Simulation summary

Calculations on Ba8Ti3Nb4O24 [P-3m1] (carriers: electrons) with HSE06 without spin-orbit coupling, over all directions yield a mean electron mass of 1.58 electron masses.
With DFT (r2SCAN), we obtain for SrLaNiRuO6 [Pc] a density of 6.62 g/cm³, an energy above competing phases of -26 meV/atom and a cohesive energy of 5.69 eV/atom.
With r²SCAN+rVV10, we obtain for the Cu2HgSiS4(0 1 0) surface [Pmn21] a semilocal electron affinity of 4.47 eV and a semilocal ionisation energy of 5.23 eV.
Calculations on interstitial Fe in Bi2Mg4O9 [P-3c1] with DFT (r2SCAN) yield a volume that one added Fe atom takes up of 17.4 Å³ and a change of the cell's net moment with one Fe atom added of 2.06 μB.
With hybrid DFT (HSE06), we obtain for columbite-type ZrTi2O6 a volume of 10.4 Å³ per atom.
With MS2, we obtain for BaMg3Ga2 [C2/m] an energy of formation of -0.28 eV per atom.
With DFT (LDA), we obtain for Nb15VN20 [Cm] a calculated band gap of 0.00 eV.
With DFT (r2SCAN), we obtain for the (115) surface of Y4ThPd15 [P4/mmm] a work function of 4.03 eV.
Calculations on Mn6Rh5Ga [Cmmm] with DFT (r2SCAN) yield an energy of formation of -0.49 eV per atom.
With HSEsol, we obtain for Hg16Be16Te31Se [C2] an energy of formation of -0.37 eV per atom.
With DFT (r2SCAN), we obtain for a dilute Al solute in Zr15AlSi16 [C2] (remark: with the Al on Si) a heat of solution of the dopant of -0.64 eV, a heat of solution of the dopant at saturation of -0.09 eV, a change of volume by one atom of the dopant of 4.1 Å³ and a binding energy of the dopant with a vacancy of -0.41 eV.
Calculations on the YNiIn2(0 4 1) surface [Cmcm] (NM calculation) with DFT (r2SCAN) yield a surface energy of 1.17 J/m².